| Formula | Space group | Case | Functional | Remark | Result |
|---|---|---|---|---|---|
| TiSnS4 | Imma | at 4 GPa | DFT (PBEsol) | - | distance from Sn to its farthest first-shell neighbor 2.569 Å; change in cell volume -7.604 % |
| ordered Sn0.5Si0.5O2 | Cmmm | under 8 GPa | DFT (PBE) | - | distance from Sn to its farthest first-shell neighbor 2.068 Å; change in cell volume -3.305 % |
| Au3PdCu4Sn4 | Amm2 | - | DFT (PBEsol) | - | distance from Sn to its farthest first-shell neighbor 2.898 Å |
| Ag5InSnSb | Pmm2 | -3% biaxial strain in the (001) plane | DFT (PBEsol) | doubtful | distance from Sn to its farthest first-shell neighbor 3.291 Å |
| Ge5SnN8 | Pm | -0.5% biaxial strain in the (100) plane | DFT (PBE) | - | distance from Sn to its farthest first-shell neighbor 2.043 Å; strain perpendicular to the (100) plane 0.396 % |
| CdSnGe2O7 | C2 | under biaxial strain of -0.8% in the (001) plane | r2SCAN meta-GGA | - | distance from Sn to its farthest first-shell neighbor 2.090 Å; strain perpendicular to the (001) plane 0.855 % |
| Nb3V3SnGe | Pmm2 | uniaxially strained by -1.6% along [010] | DFT (PBE) | - | distance from Sn to its farthest first-shell neighbor 2.888 Å; mean lateral strain ε_lat 0.489 % |
| In3Sn2 | Fmmm | - | DFT (PBEsol) | - | distance from Sn to its farthest first-shell neighbor 3.452 Å |